* TiNbSi₃Sb (100) in Cmcm, orthorhombic: PET-MAD E_ads(H₂, molecular) (MLIP energies and geometries) -0.53 eV